monoclinic hafnium(IV) oxide [P21/c], Mn_{Hf} defect, charge -2, spin 5/2, about C1 symmetry, nucleus: Mn with 7 O at 2.09 to 2.44 Å, part of the defect and with the most spin
functional: HSE06 hybrid DFT
remark: transition-metal guests' couplings missed their lab check; the orbital term is left out, and may be large
principal value of A(⁵⁵Mn) with the smallest absolute value: -167 MHz
principal value of A(⁵⁵Mn) with the second-largest magnitude: -167 MHz
largest-magnitude principal value of the ⁵⁵Mn hyperfine tensor: -169 MHz
core contribution to the isotropic hyperfine coupling A_iso(⁵⁵Mn): -239 MHz

wurtzite zinc monoxide [P63mc], Mn_{Zn} defect, charge +1, spin 2, about Cs symmetry, nucleus: Mn with 4 O at 1.88 to 1.94 Å, part of the defect and with the most spin
functional: HSE06 hybrid DFT
remark: transition-metal guests' couplings missed their lab check; the orbital term is left out, and may be large
principal value of A(⁵⁵Mn) with the smallest absolute value: -73.1 MHz
principal value of A(⁵⁵Mn) with the second-largest magnitude: -139 MHz
largest-magnitude principal value of the ⁵⁵Mn hyperfine tensor: -159 MHz
core contribution to the isotropic hyperfine coupling A_iso(⁵⁵Mn): -234 MHz